{"formula": "(110)-oriented HgCs2F6 surface", "sg": "Fm-3m", "case": "d_slab = 12.8 Å", "xc": "mBEEF", "WF [eV]": 7.70}
{"formula": "(101)-oriented Ir4RuY5 surface", "sg": "P4/mmm", "case": "d_slab = 13.3 Å", "xc": "DFT-HSE06", "WF [eV]": 3.28}